Calculated properties

SrP₂ in P2₁/m, No. 11
functional: HSE06 with spin-orbit coupling
Eg(HSE06) − Eg(HSE06+SOC): 0.00 eV

LiTl2ScCl6 in R-3
functional: HSE06
computed band gap: 5.0 eV

NaPdH in P4/mmm, No. 123
functional: r2SCAN
crystallographic density Dx: 5.21 g cm⁻³
ΔE vs. competing phases: 49 meV atom⁻¹
DOS at EF: 0.13 per eV per atom

kyawthuite (BiSbO₄)
functional: r2SCAN
computed band gap: 3.4 eV